Formula  Space group  Theory  Remark  Result
V$_{2}$PaLi$_{3}$S$_{6}$  No. 12  r²SCAN  -  m$_{h}$* along [101] 7.7 m₀; effective mass of holes in the b direction 15 m₀; hole eff. mass (4° from [10$\bar{1}$]) 17 m₀
AgK$_{3}$  No. 225  r²SCAN  -  K$_{0}$ 7 GPa
Zn$_{3}$Co$_{2}$Y$_{4}$  No. 10  r²SCAN  -  4d orbital population per Y atom (occupied states) 2.5; centroid of the occupied Y 4d PDOS (E$_{F}$ = 0) -1.79 eV; 3d orbital population per Co atom (occupied states) 7.9; centroid of the occupied Co 3d PDOS (E$_{F}$ = 0) -1.92 eV; 3d orbital population per Zn atom (occupied states) 9.9; centroid of the occupied Zn 3d PDOS (E$_{F}$ = 0) -7.12 eV
Cs$_{2}$Pu$_{3}$O$_{14}$Se$_{2}$  No. 2  r2SCAN+U  -  avg. Bader vol. (Cs) 37.2 Å3; avg. Bader vol. (Pu) 14.1 Å3; avg. Bader vol. (Se) 18.6 Å3; avg. Bader vol. (O) 16.0 Å3
ZnZr$_{6}$Mg  No. 123  r²SCAN  metallic, and in good metals electrons carry most of the heat  K/μ 1.96; compressional wave velocity 4.88 km/s; transverse sound velocity 2.69 km/s; average sound speed v$_{avg}$ 3.00 km/s; Debye temperature (Θ$_{D}$) 321 K; minimum lattice thermal conductivity 0.74 W/(m K)
potassium selenide (K$_{2}$Se)  No. 62  r2SCAN+rVV10  -  hole effective mass along a 3.6 m₀; effective mass of holes in the b direction 4.5 m₀; c-axis hole mass m$_{h}$,c 8.8 m₀
RuGaBiO$_{6}$  No. 102  r²SCAN  -  largest sphere-integrated spin magnetic moment 1.15 Bohr magnetons; energy of the lowest competing magnetic order relative to the lowest altermagnetic order -18 meV per magnetic atom
Al$_{2}$AuNi$_{2}$  No. 127  r²SCAN  -  magnitude of the Al quadrupole coupling constant 9.25 MHz; maximum aluminum nuclear quadrupole resonance (NQR) frequency 2.59 MHz
C$_{9}$H$_{10}$O$_{4}$  No. 4  r2SCAN+rVV10  -  average QTAIM charge of C 0.34 e; average QTAIM charge of H 0.18 e; average QTAIM charge of O -1.22 e
AgKSe  No. 194  r2SCAN+rVV10  -  formation energy per atom -0.8 eV per atom
OsGd$_{4}$Cl$_{4}$  No. 15  r2SCAN+rVV10 shifted to the HSE06 gap  -  calculated blueshift of the absorption onset from the bandgap 0.05 eV; direct-transition absorption onset at α = 10 × 10⁴ cm⁻¹ 1.71 eV; α$_{direct}$ at λ = 589 nm 24 per μm; theoretical maximum power conversion efficiency of a 0.5 μm thick solar cell from direct absorption 30.8 %
Ti$_{13}$Mg$_{5}$O$_{30}$  No. 8  r2SCAN+U shifted to the HSE06 gap  -  refractive index n (λ → ∞) 2.33; ε$_{∞}$ 5.45; RI at 589 nm 2.00; Δn(λ → ∞) 0.205; double refraction for 589 nm light 0.183; direct-transition absorption onset at α = 1 × 10⁴ cm⁻¹ 1.02 eV
ScMnKF$_{6}$  No. 163  r2SCAN+U  -  2p orbital population per F atom (occupied states) 5.7; occupied F 2p band centre relative to the VBM -3.96 eV
KFeCrS3  P21/m  r²SCAN  -  formation energy per atom -1.1 eV per atom
Ti$_{2}$CAs  No. 160  r²SCAN  -  ρλ figure of merit along the worst transport axis 11.2 ×10⁻¹⁶ Ω m²
Ti$_{6}$ScBi$_{7}$O$_{24}$  No. 1  r2SCAN shifted to the HSE06 gap  -  refractive index for 589 nm light polarised at an angle of 9° to the b-axis 2.40; n(589 nm) nearly ⊥ ab 2.43; n (λ = 589 nm, E at 5° to a) 2.46
Al$_{2}$Fe$_{3}$V$_{3}$  No. 160  r²SCAN  -  elastic shear modulus 125 GPa; tensile modulus 305 GPa; Poisson ratio 0.22; volumetric mass density 6.43 g cm⁻³; bulk modulus (K) 181 GPa; universal anisotropy index A^U 0.02
CuYSrTeSe$_{2}$  No. 63  r2SCAN+rVV10  elastically unstable  elastic tensor component C$_{44}$ -14.0 GPa; elastic tensor component C$_{55}$ 28.2 GPa; elastic tensor component C$_{66}$ 34.7 GPa
RuCoFe$_{6}$  No. 166  r²SCAN  -  reflectance at a wavelength of 450 nm 52 %; reflectance at a wavelength of 550 nm 58 %; reflectance at a wavelength of 633 nm 61 %; reflectance at a wavelength of 650 nm 61 %
Bi$_{3}$AsTe$_{6}$  No. 160  r2SCAN+rVV10  -  elastic shear modulus 19.3 GPa; tensile modulus 47.8 GPa; Poisson ratio 0.24; volumetric mass density 7.33 g cm⁻³; bulk modulus (K) 27.8 GPa; universal anisotropy index A^U 1.7
Sn$_{2}$Ni$_{6}$B  No. 225  r²SCAN  -  electronic density of states at the Fermi level N(E$_{F}$) 0.60 per eV per atom
Zn$_{4}$Cu$_{4}$Y$_{3}$  No. 71  r²SCAN  -  average QTAIM charge of Y 1.71 e; average QTAIM charge of Cu -0.86 e; average QTAIM charge of Zn -0.42 e
PbCs$_{2}$GeCl$_{6}$  No. 225  r2SCAN+rVV10  -  E(VB) − E(VB−1) 2.63 eV
Rh$_{2}$SrO$_{4}$  No. 80  r²SCAN  -  Rh–O nearest-neighbor distance 1.92 Å; Sr–O nearest-neighbor distance 2.47 Å